We ran r2SCAN+rVV10 on r2SCAN geometries on a single In atom inserted into the a-Si:H network at 10 at.% H (cell average, taking the minimum-energy configuration from each cell) (remark: not checked against measurements; a learned potential made the glass; charge or spin leaves the guest in some cells; inside a band) and found that its (+3/+1) thermodynamic transition level above the valence band edge is -0.30 eV.
We ran DD-r2SCAN on a gallium interstitial (Ga_i) in wurtzite GaN (P63mc) (total magnetic moment 1 μB for q = +2 and 0 μB for q = +1) and found that its (+2/+1) thermodynamic transition level above the valence band edge is 2.29 eV and its (+2/+1) thermodynamic transition level below the conduction band edge is 1.40 eV.
We ran r2SCAN with HSE06 band edges on a substitutional gallium impurity at the zirconium site (GaZr) in ZrO2 (Pca21) (remark: may be too deep; the host's gap may be too narrow; the carriers probably lie mostly on the host's atoms; this method missed its lab check) and found that its (+1/-1) thermodynamic transition level above the valence band edge is 1.09 eV and its (+1/-1) thermodynamic transition level below the conduction band edge is 4.41 eV.
When substitutional gold (AuC) in C (Fd-3m) (energetically preferred configuration in each charge state) is calculated with HSE06 (remark: the spin is unsure), the acceptor ionization energy (0/-1) is 3.48 eV, the pressure derivative of the (0/-1) level position above the valence-band maximum is 3 meV/GPa and the pressure coefficient of E_C − ε(0/-1) is 2 meV/GPa.
We ran PBEsol on r2SCAN geometries on Tl_i in amorphous SiO2 (cell average, taking the minimum-energy configuration from each cell) (remark: not checked against measurements; a learned potential made the glass) and found that its (+1/0) thermodynamic transition level above the valence band edge is 4.84 eV.
We ran HSE06 on rhenium substituting for molybdenum next to one hydrogen adatom in free-standing monolayer 2H-MoTe2 (remark: the same atoms are lower as another defect; such values missed their lab check) and found that its acceptor ionization energy (0/-1) is 1.28 eV, its (0/-1) thermodynamic transition level below the conduction band edge is 0.29 eV and its (0/-1) transition level referenced to vacuum is -3.94 eV.
We ran r2SCAN+rVV10 with HSE06 band edges on a substitutional rhenium impurity at the indium site (ReIn) in cubic InAs (F-43m) (remark: spin-orbit coupling matters here, and is left out; less sure for a partly filled d or f shell; a charge may not be stable; this method missed its lab check) and found that its (+2/+1) thermodynamic transition level above the valence band edge is 0.13 eV and its (+2/+1) thermodynamic transition level below the conduction band edge is 0.29 eV.
When free-standing 2H-WS2 monolayer with Sc at the W site is calculated with dielectric-dependent range-separated hybrid r2SCAN (remark: such values missed their lab check), the (+1/0) thermodynamic transition level above the valence band edge is 0.27 eV, the donor ionization energy (+1/0) is 2.66 eV, the (+1/0) transition level referenced to vacuum is -6.16 eV, the acceptor ionization energy (0/-1) is 1.29 eV, the (0/-1) thermodynamic transition level below the conduction band edge is 1.64 eV and the (0/-1) transition level referenced to vacuum is -5.15 eV.
When interstitial Ti in ferroelectric LiNbO3 (R3c) is calculated with DD-RSH-CAM (remark: a lower state may be missing; less sure for a partly filled d or f shell; the guest may have taken a host atom's site; this method missed its lab check), the (+4/+3) thermodynamic transition level above the valence band edge is 4.12 eV, the (+4/+3) thermodynamic transition level below the conduction band edge is 2.17 eV, the (+3/+2) thermodynamic transition level above the valence band edge is 5.32 eV and the (+3/+2) thermodynamic transition level below the conduction band edge is 0.98 eV.
When Ge on Ti's site in anatase TiO2 (I41/amd) (in its lowest form at each charge) is calculated with r2SCAN (remark: one charge would lose its carrier to a band; not checked against measurements), the (+1/0) thermodynamic transition level above the valence band edge is -0.02 eV, the pressure derivative of the (+1/0) level position above the valence-band maximum is -9 meV/GPa and the pressure coefficient of E_C − ε(+1/0) is 6 meV/GPa.
We ran r2SCAN with HSE06 band edges on a substitutional silicon impurity at the lanthanum site (SiLa) in hexagonal La2O3 (P-3m1) (remark: r2SCAN misplaces the host's 4f levels; a charge may not be stable; the host's gap may be too narrow; this method missed its lab check) and found that its (+1/-1) thermodynamic transition level above the valence band edge is 4.62 eV and its (+1/-1) thermodynamic transition level below the conduction band edge is 0.66 eV.
We ran G0W0 from r2SCAN + r2SCAN+rVV10 relaxation energies on H on P's site in In4AsP3 (P-43m) (an ordered alloy) (remark: not converged with the cell's size; not checked against measurements) and found that its (+2/0) thermodynamic transition level above the valence band edge is 0.46 eV.